Task: estimate the r²SCAN result for tetragonal intermetallic TaNi14Zn [P4/mmm].
Answer: electrons per atom (filled shells, Ta 5d) 4.2, band centre from the Fermi level (filled shells, Ta 5d) -3.57 eV, electrons per atom (filled shells, Ni 3d) 8.8, band centre from the Fermi level (filled shells, Ni 3d) -2.20 eV, electrons per atom (filled shells, Zn 3d) 10 and band centre from the Fermi level (filled shells, Zn 3d) -7.29 eV

Q: What does r2SCAN+rVV10 give for Y5GeBi4 [I4/m]?
A: The nearest neighbours (Y–Ge) is 2.94 Å and the nearest neighbours (Y–Bi) is 3.11 Å.

Task: estimate the r²SCAN result for HfPd3In2 [Cmmm].
Answer: mean Bader charge (Hf) 1.79 e, mean Bader charge (Pd) -0.89 e and mean Bader charge (In) 0.44 e

Task: estimate the HSE result for triclinic Ag2RuCl6 (silver ruthenium chloride) [P-1].
Answer: computed least direct gap 1.38 eV

Q: What does r²SCAN give for hexagonal intermetallic BaLa2Au6 [P6/mmm]?
A: The elastic constant (C11) is 123 GPa, the elastic constant (C12) is 105 GPa, the elastic constant (C13) is 44.8 GPa, the elastic constant (C33) is 74.5 GPa and the elastic constant (C44) is 17.1 GPa.

Task: estimate the r2SCAN+rVV10 result for AgTe2Se [I4/mmm].
Answer: daylight through a 10 nm film 48 %, width of hyperbolic range 0.00 eV and mean interband ε2 from 800 to 2500 nm 48

Task: estimate the r²SCAN result for trigonal intermetallic AgAl2 [P-3m1].
Answer: field gradient Vzz (Ag) -2.12 ×10²¹ V/m², field gradient's asymmetry (Ag) 0.00, field gradient Vzz (Al) -1.12 ×10²¹ V/m², field gradient's asymmetry (Al) 0.00, quadrupole coupling size (Al) 3.97 MHz and highest NQR line (Al) 1.19 MHz

Task: estimate the r²SCAN result for CuAuIn2 [Amm2].
Answer: colour CIELAB (L*) 90, colour CIELAB (a*) -1, colour CIELAB (b*) 0.00 and colour CIELAB (C*) 1

Task: estimate the r²SCAN result for La2Ni3AlSn4 [P-4m2].
Answer: reflectance (450 nm) 46 %, reflectance (550 nm) 46 %, reflectance (633 nm) 48 % and reflectance (650 nm) 49 %

Task: estimate the r²SCAN result for monoclinic Rb3(SeO4)2 [C2].
Answer: magnetisation 0.049 T

Task: estimate the r²SCAN result for triclinic intermetallic Mn4Pd7Au [P-1].
Answer: states at the Fermi level per eV per atom of its element (Mn 3d) 0.26, states at the Fermi level per eV per atom of its element (Pd 4d) 0.27 and states at the Fermi level per eV per atom of its element (Au 5d) 0.14

Task: estimate the r2SCAN+U result for monoclinic Co8O2(AsO6)(AsO4)2 [C2/m].
Answer: elastic constant (C11) 216 GPa, elastic constant (C12) 97.1 GPa, elastic constant (C13) 98.6 GPa, elastic constant (C22) 198 GPa, elastic constant (C23) 94.2 GPa and elastic constant (C33) 230 GPa

Task: estimate the HSE result for cubic Fr2NaMoI6 (francium sodium molybdenum iodide) [Fm-3m].
Answer: computed band gap 2.56 eV

Q: What does r²SCAN give for monoclinic Li3Tb2SbS6 [C2/m]?
A: The nearest neighbours (Li–S) is 2.66 Å, the nearest neighbours (Sb–S) is 2.74 Å and the nearest neighbours (Tb–S) is 2.74 Å.

Task: estimate the r²SCAN result for Ni2Pd4As3 [Amm2].
Answer: volume 14.4 Å³ per atom

Q: What does r²SCAN give for LaFe3Al2 [P6/mmm]?
A: The colour CIELAB (L*) is 81, the colour CIELAB (a*) is -6, the colour CIELAB (b*) is 5 and the colour CIELAB (C*) is 8.

Task: estimate the r²SCAN result for monoclinic intermetallic LaPd9Au3 [C2/m].
Answer: mean Bader basin volume (La) 20.7 Å³, mean Bader basin volume (Pd) 16.9 Å³ and mean Bader basin volume (Au) 17.6 Å³

Q: What does r2SCAN shifted to the HSE06 gap give for Be3N2 [P63/mmc]?
A: The refractive index at 589 nm (across c) is 2.03 and the refractive index at 589 nm (along c) is 2.20.

Task: estimate the r²SCAN result for hexagonal Zr5SiBi3 [P63/mcm].
Answer: nearest neighbours (Zr–Si) 2.69 Å, nearest neighbours (Zr–Zr) 2.96 Å and nearest neighbours (Zr–Bi) 3.06 Å

Task: estimate the r²SCAN result for tetragonal intermetallic Co2Pd9Cu [P4/mmm].
Answer: formation energy -0.01 eV per atom

Q: What does r²SCAN give for monoclinic intermetallic LaY2Co2 [C2/c]?
A: The mean Bader basin volume (La) is 27.2 Å³, the mean Bader basin volume (Y) is 19.6 Å³ and the mean Bader basin volume (Co) is 26.3 Å³.

Q: What does r²SCAN give for tetragonal Mn4Ir2GaSi (manganese iridium gallium silicide) [P-4m2]?
A: The shear modulus is 84.1 GPa, the Young's modulus is 216 GPa, the Poisson ratio is 0.28, the density is 10.9 g/cm³, the hydrostatic bulk modulus is 165 GPa and the universal anisotropy index is 0.39.

Q: What does r²SCAN give for orthorhombic intermetallic Ca3Pd2Ag [Cmmm]?
A: The formation energy is -0.54 eV per atom.

Task: estimate the HSE result for monoclinic C20H8Br2O2 [P21/c].
Answer: computed least direct gap 1.83 eV and computed band gap with spin-orbit coupling 1.83 eV